DFT results

Calculations on BaLa2Mn4As4O2 (No. 139) (temperature: 300) with r2SCAN meta-GGA yield a share of the heat-carrying phonons' scattering that is by four-phonon collisions at 300 K by the Boltzmann equation in r2SCAN of 11.3 % and a free path beyond which half of the heat is carried at 300 K by the Boltzmann equation in r2SCAN of 21.7 nm.
With r2SCAN meta-GGA, we obtain for GdYAl2O6 (No. 31) (temperature: 300) a share of the heat-carrying phonons' scattering that is by four-phonon collisions at 300 K by the Boltzmann equation in r2SCAN of 3.4 % and a free path beyond which half of the heat is carried at 300 K by the Boltzmann equation in r2SCAN of 84.9 nm.
Calculations on BS (C2/m) (temperature: 300) with r2SCAN+rVV10 yield a share of the heat-carrying phonons' scattering that is by four-phonon collisions at 300 K by the Boltzmann equation in r2SCAN of 1.7 % and a free path beyond which half of the heat is carried at 300 K by the Boltzmann equation in r2SCAN of 221.6 nm.
Calculations on MnGe2O6 (P42/mnm) (temperature: 300, grain: 20) with r2SCAN meta-GGA yield a share of the heat-carrying phonons' scattering that is by four-phonon collisions at 300 K by the Boltzmann equation in r2SCAN of 2.6 % and a free path beyond which half of the heat is carried at 300 K by the Boltzmann equation in r2SCAN of 87.8 nm.